First-principles data

DFT-r2SCAN run on Y2C3N6 [#2], yttrium-site gold, 1 in 6 finished: computed widest band gap in the vicinity of the Fermi level = 1.994 eV, computed occupied-unoccupied gap = 0.480 eV